Within PBE0-D3(BJ)/SMD//B3LYP-D4 with no outer waters and a literature proton hydration energy, the dissociation of [TaO(C<sub>6</sub>H<sub>4</sub>O<sub>2</sub>)(OH)<sub>2</sub>(H<sub>2</sub>O)]⁻ into [TaO(C<sub>6</sub>H<sub>4</sub>O<sub>2</sub>)(OH)<sub>3</sub>]²⁻ and H⁺ in water (ligand, in any protonation state: catecholate) (remark: the same calculation in ωB97M-V/SMD missed its lab check; the method's mean absolute error on like measurements is 4.1 log units) is found to have an acid dissociation exponent at 25 °C of 13.1.
Within r2SCAN-D4/SMD//B3LYP-D4 with no outer waters and a literature proton hydration energy, the loss of H⁺ and 2 H<sub>2</sub>O from [Ca(C<sub>4</sub>H<sub>5</sub>O<sub>6</sub>)(H<sub>2</sub>O)<sub>7</sub>]⁺ in water to give [Ca(C<sub>4</sub>H<sub>4</sub>O<sub>6</sub>)(H<sub>2</sub>O)<sub>5</sub>] (ligand, in any protonation state: L-tartrate) (remark: the same calculation in ωB97M-V/SMD missed its lab check; the method's mean absolute error on like measurements is 4.0 log units) is found to have an acid dissociation exponent at 25 °C of 0.8.
the aqueous equilibrium [Bi(C2H8NO)(OH)(H2O)5]³⁺ ⇌ [Bi(C2H7NO)(OH)(H2O)3]²⁺ + 2 H2O + H⁺ (ligand, in any protonation state: ethanolamine) was studied in PBE0-D3(BJ)/SMD//B3LYP-D4 with no outer waters and a literature proton hydration energy (remark: the same calculation in ωB97M-V/SMD missed its lab check; the method's mean absolute error on like measurements is 4.1 log units), where its acid dissociation exponent at 25 °C equals -2.1.
the aqueous equilibrium [VO(C6H7O7)(OH)(H2O)]⁺ ⇌ [VO(C6H6O7)(OH)(H2O)] + H⁺ (ligand, in any protonation state: citrate) was studied in r2SCAN-D4/SMD//B3LYP-D4 with 12 explicit outer waters (remark: the same calculation in ωB97M-V/SMD missed its lab check; the method's mean absolute error on like measurements is 2.6 log units), where its acid dissociation exponent at 25 °C equals -3.0.
the reaction [Mn(C<sub>2</sub>H<sub>3</sub>O<sub>2</sub>)(H<sub>2</sub>O)<sub>4</sub>]⁺ + H<sub>2</sub>O = [Mn(C<sub>2</sub>H<sub>3</sub>O<sub>2</sub>)(OH)(H<sub>2</sub>O)<sub>4</sub>] + H⁺ in water (ligand, in any protonation state: acetate) was studied in ωB97M-V/SMD//B3LYP-D4 with no outer waters and a literature proton hydration energy (remark: this method missed its lab check; the method's mean absolute error on like measurements is 4.1 log units), where its acid dissociation exponent at 25 °C equals 12.1 and its standard Gibbs free energy of reaction at 25 °C equals 69.2 kJ mol⁻¹.
Within DLPNO-CCSD(T)/CBS//B3LYP-D4 plus ωB97M-V/SMD solvation with no outer waters and a literature proton hydration energy, the aqueous equilibrium [B(H3SiO4)(OH)2] + H2O ⇌ [B(H3SiO4)(OH)3]⁻ + H⁺ (ligand, in any protonation state: silicate) (remark: the same calculation in ωB97M-V/SMD missed its lab check; the method's mean absolute error on like measurements is 4.4 log units) is found to have an acid dissociation exponent at 25 °C of 11.5.
the formation of neutral [GeF(OH)(H<sub>2</sub>O)] and H⁺ from the [GeF(H<sub>2</sub>O)<sub>2</sub>]⁺ cation in water was studied in PBE0-D3(BJ)/SMD//B3LYP-D4 with 12 explicit outer waters (remark: the same calculation in ωB97M-V/SMD missed its lab check; the method's mean absolute error on like measurements is 2.2 log units), where its acid dissociation exponent at 25 °C equals 0.0.
Within PBE0-D3(BJ)/SMD//B3LYP-D4 with 12 explicit outer waters, the formation of neutral [Y(C<sub>6</sub>H<sub>5</sub>O<sub>7</sub>)(H<sub>2</sub>O)<sub>5</sub>] and H⁺ from the [Y(C<sub>6</sub>H<sub>6</sub>O<sub>7</sub>)(H<sub>2</sub>O)<sub>5</sub>]⁺ cation in water (ligand, in any protonation state: citrate) (remark: the same calculation in ωB97M-V/SMD missed its lab check; the method's mean absolute error on like measurements is 2.2 log units) is found to have an acid dissociation exponent at 25 °C of 3.7.
Within LC-ωPBE-D3(BJ)/SMD//B3LYP-D4 with no outer waters and a literature proton hydration energy, the acid dissociation [Pt(C<sub>3</sub>H<sub>3</sub>O<sub>4</sub>)(H<sub>2</sub>O)<sub>3</sub>]⁺(aq) ⇌ [Pt(C<sub>3</sub>H<sub>2</sub>O<sub>4</sub>)(H<sub>2</sub>O)<sub>2</sub>](aq) + H<sub>2</sub>O + H⁺(aq) (ligand, in any protonation state: malonate) (remark: the same calculation in ωB97M-V/SMD missed its lab check; the method's mean absolute error on like measurements is 4.1 log units; a structure keeps a stray imaginary mode) is found to have an acid dissociation exponent at 25 °C of -4.3.
the formation of neutral [Ce(C<sub>6</sub>H<sub>5</sub>O<sub>7</sub>)(H<sub>2</sub>O)<sub>6</sub>] and H⁺ from the [Ce(C<sub>6</sub>H<sub>6</sub>O<sub>7</sub>)(H<sub>2</sub>O)<sub>6</sub>]⁺ cation in water (ligand, in any protonation state: citrate) was studied in PBE0-D3(BJ)/SMD//B3LYP-D4 with no outer waters and a literature proton hydration energy (remark: the same calculation in ωB97M-V/SMD missed its lab check; the method's mean absolute error on like measurements is 4.1 log units), where its acid dissociation exponent at 25 °C equals 5.1.
Within PBE0-D3(BJ)/SMD//B3LYP-D4 with 12 explicit outer waters, the reaction [HfF(OH)<sub>3</sub>(H<sub>2</sub>O)<sub>3</sub>](aq) ⇌ [HfF(OH)<sub>4</sub>(H<sub>2</sub>O)]⁻(aq) + H<sub>2</sub>O + H⁺(aq) (remark: the same calculation in ωB97M-V/SMD missed its lab check; the method's mean absolute error on like measurements is 2.2 log units) is found to have an acid dissociation exponent at 25 °C of 4.3.
Within r2SCAN-D4/SMD//B3LYP-D4 with no outer waters and a literature proton hydration energy, the aqueous equilibrium [Hg(CH3N5)(OH)(H2O)2]⁺ ⇌ [Hg(CH2N5)(OH)(H2O)] + H2O + H⁺ (ligand, in any protonation state: 5-aminotetrazolate) (remark: the same calculation in ωB97M-V/SMD missed its lab check; the method's mean absolute error on like measurements is 4.0 log units) is found to have an acid dissociation exponent at 25 °C of 0.7.
Within LC-ωPBE-D3(BJ)/SMD//B3LYP-D4 with no outer waters and a literature proton hydration energy, the reaction [Y(C<sub>6</sub>H<sub>5</sub>O<sub>7</sub>)(H<sub>2</sub>O)<sub>5</sub>](aq) ⇌ [Y(C<sub>6</sub>H<sub>4</sub>O<sub>7</sub>)(H<sub>2</sub>O)<sub>5</sub>]⁻(aq) + H⁺(aq) (ligand, in any protonation state: citrate) (remark: the same calculation in ωB97M-V/SMD missed its lab check; the method's mean absolute error on like measurements is 4.1 log units) is found to have an acid dissociation exponent at 25 °C of 15.3.
the dissociation equilibrium [Ce(C<sub>2</sub>H<sub>4</sub>NO<sub>2</sub>)(H<sub>2</sub>O)<sub>7</sub>]²⁺ ⇄ H⁺ + [Ce(C<sub>2</sub>H<sub>4</sub>NO<sub>2</sub>)(OH)(H<sub>2</sub>O)<sub>5</sub>]⁺ + H<sub>2</sub>O in aqueous medium (ligand, in any protonation state: glycinate) was studied in ωB97M-V/SMD//B3LYP-D4 with 12 explicit outer waters (remark: this method missed its lab check; the method's mean absolute error on like measurements is 1.6 log units), where its acid dissociation exponent at 25 °C equals 10.7 and its standard Gibbs free energy of reaction at 25 °C equals 60.8 kJ mol⁻¹.
Within r2SCAN-D4/SMD//B3LYP-D4 with 12 explicit outer waters, the reaction [Ti(C<sub>2</sub>O<sub>4</sub>)<sub>2</sub>(H<sub>2</sub>O)<sub>3</sub>](aq) ⇌ [Ti(C<sub>2</sub>O<sub>4</sub>)<sub>2</sub>(OH)(H<sub>2</sub>O)]⁻(aq) + H<sub>2</sub>O + H⁺(aq) (ligand, in any protonation state: oxalate) (remark: the same calculation in ωB97M-V/SMD missed its lab check; the method's mean absolute error on like measurements is 2.6 log units) is found to have an acid dissociation exponent at 25 °C of -3.9.
Within ωB97M-V/SMD//B3LYP-D4 with no outer waters and a literature proton hydration energy, the reaction [Sr(SO<sub>4</sub>)(H<sub>2</sub>O)<sub>7</sub>](aq) ⇌ [Sr(SO<sub>4</sub>)(OH)(H<sub>2</sub>O)<sub>5</sub>]⁻(aq) + H<sub>2</sub>O + H⁺(aq) (ligand, in any protonation state: sulfate) (remark: this method missed its lab check; the method's mean absolute error on like measurements is 4.1 log units) is found to have an acid dissociation exponent at 25 °C of 17.0 and a standard Gibbs free energy of reaction at 25 °C of 97.1 kJ mol⁻¹.
Within LC-ωPBE-D3(BJ)/SMD//B3LYP-D4 with no outer waters and a literature proton hydration energy, the aqueous reaction [Ce(C<sub>10</sub>H<sub>12</sub>N<sub>2</sub>O<sub>8</sub>)(H<sub>2</sub>O)<sub>2</sub>]⁻ → [Ce(C<sub>10</sub>H<sub>12</sub>N<sub>2</sub>O<sub>8</sub>)(OH)]²⁻ + H<sub>2</sub>O + H⁺ (ligand, in any protonation state: ethylenediaminetetraacetate) (remark: the same calculation in ωB97M-V/SMD missed its lab check; the method's mean absolute error on like measurements is 4.1 log units) is found to have an acid dissociation exponent at 25 °C of 14.0.
Within PBE0-D3(BJ)/SMD//B3LYP-D4 with no outer waters and a literature proton hydration energy, the formation of neutral [Pb(HPO<sub>4</sub>)(H<sub>2</sub>O)<sub>4</sub>] and H⁺ from the [Pb(H<sub>2</sub>PO<sub>4</sub>)(H<sub>2</sub>O)<sub>4</sub>]⁺ cation in water (ligand, in any protonation state: phosphate) (remark: the same calculation in ωB97M-V/SMD missed its lab check; the method's mean absolute error on like measurements is 4.1 log units) is found to have an acid dissociation exponent at 25 °C of 5.8.
Within r2SCAN-D4/SMD//B3LYP-D4 with no outer waters and a literature proton hydration energy, the reaction [Ti(C<sub>6</sub>H<sub>4</sub>O<sub>2</sub>)<sub>2</sub>(H<sub>2</sub>O)<sub>2</sub>](aq) ⇌ [Ti(C<sub>6</sub>H<sub>4</sub>O<sub>2</sub>)<sub>2</sub>(OH)(H<sub>2</sub>O)]⁻(aq) + H⁺(aq) (ligand, in any protonation state: catecholate) (remark: the same calculation in ωB97M-V/SMD missed its lab check; the method's mean absolute error on like measurements is 4.0 log units) is found to have an acid dissociation exponent at 25 °C of 1.1.